{"formula": "Mg16CdAl12", "sg": "I-43m, No. 217", "xc": "r²SCAN", "shear modulus G [GPa]": 30, "Young's modulus E [GPa]": 76}
{"formula": "Ag4Sn", "sg": "P21/m", "xc": "r2SCAN+rVV10", "shear modulus G [GPa]": 29, "Young's modulus E [GPa]": 80}